{"compound": "4H-silicon carbide", "space_group": "P63mc", "system": "magnesium–gallium complex (Mg_Si–Ga_Si), 4H, charge state -1, S = 1, Si(h) and Si(k) sites, approx. C1 symmetry", "method": "hybrid DFT (HSE06)", "remark": "the ground state is unsure", "total carbon spin population [electrons]": 1.83, "total gallium spin population [electrons]": 0.00, "total magnesium spin population [electrons]": 0.11, "total silicon spin population [electrons]": 0.06}